Pd3Al (space group P4/mbm), neutral Pd vacancy (13-fold site), 32-atom cell / r²SCAN+SOC / density of states within about 0.4 eV of the Fermi energy: 0.503 states/eV per atom
Sr$_2$AuZn$_4$Sn$_3$ (space group C222), Ag-for-Zn substitution ($\mathrm{Ag_{Zn}}$) (site 2 of 3), on 1 of 12 sublattice sites / r2SCAN / density of states within about 0.4 eV of the Fermi energy: 0.321 states/eV per atom
Ta2WAl (space group P4/mmm), Ge substituting for Al, 1 in 8 / PBEsol / density of states within about 0.4 eV of the Fermi energy: 0.604 states/eV per atom
TiAg$_3$Zn$_{12}$ (space group P4/mmm), Al-for-Zn substitution ($\mathrm{Al_{Zn}}$) (site 2 of 5), Al doping level: 8.33% / LDA / density of states within about 0.4 eV of the Fermi energy: 0.384 states/eV per atom
PdTeI (space group P42/mmc) / optPBE-vdW / density of states within about 0.4 eV of the Fermi energy: 0.547 states/eV per atom
Au$_6$In$_2$Sn (space group C2/m) / LDA / density of states within about 0.4 eV of the Fermi energy: 0.347 states/eV per atom
Chevrel-phase YMo$_6$S$_8$ / r²SCAN+SOC / density of states within about 0.4 eV of the Fermi energy: 0.358 states/eV per atom
C15 TaV2 (space group Fd-3m), Sb substituting for Ta, 1 in 8 / r²SCAN+SOC / density of states within about 0.4 eV of the Fermi energy: 1.116 states/eV per atom
Pd$_5$CuAl$_6$ (space group P2/m) / HSE06 / density of states within about 0.4 eV of the Fermi energy: 0.216 states/eV per atom
TaNiPdAu (space group F222) / BEEF-vdW / density of states within about 0.4 eV of the Fermi energy: 0.720 states/eV per atom / mixing energy relative to TaPd$_2$Au and TaNi$_2$Au in the I4/mmm structure: 32.84 meV/atom
Zr3HfTi2Ge2P (space group Amm2) / HSE06 / density of states within about 0.4 eV of the Fermi energy: 0.282 states/eV per atom
AgZn$_2$MnS$_4$ (space group I$\bar{4}$2m), Sb-for-S substitution ($\mathrm{Sb_{S}}$), on 1 of 16 sublattice sites / PBEsol / density of states within about 0.4 eV of the Fermi energy: 0.288 states/eV per atom / spin polarization near the Fermi level: 79.46 % / cell spin magnetic moment: 15 μ_B / maximum site-projected spin moment: 3.675 μ_B
Y$_3$RhGe$_3$ (space group P$\bar{1}$), neutral missing Ge atom ($\mathrm{v_{Ge}}$) (next to 1 Ge, 1 Rh and 7 Y), 28-atom host supercell / HSE03 / density of states within about 0.4 eV of the Fermi energy: 0.530 states/eV per atom
Sc$_5$SbSe$_4$ (space group C2/m), Te-for-Se substitution ($\mathrm{Te_{Se}}$) (site 1 of 2), on 1 of 12 sublattice sites / HSE06 / density of states within about 0.4 eV of the Fermi energy: 0.436 states/eV per atom
Ni$_8$Pd$_2$AlGa$_5$ (space group I4/mmm) / r2SCAN / density of states within about 0.4 eV of the Fermi energy: 0.413 states/eV per atom / mixing energy relative to Ni$_4$PdAl$_3$ and Ni$_4$PdGa$_3$ in the P4/mmm structure: -3.025 meV/atom
WMoAl$_{10}$ (space group P312), Zn-for-Al substitution ($\mathrm{Zn_{Al}}$) (site 1 of 5), on 1 of 30 sublattice sites / GAM / density of states within about 0.4 eV of the Fermi energy: 0.201 states/eV per atom